First-principles data

At the r2SCAN+U with independent particles and r2SCAN+U's gap level, Ba2Sr2Ni8V8O31F (P1) (gap: own, wavelength: 800, thickness: 500) shows an abs. coeff. (800 nm) of 1.78 per μm, a photovoltaic efficiency limit for an absorber thickness of 500 nm of 15.7 % and a high-frequency dielectric constant ε_∞ in the independent-particle approximation of 5.00.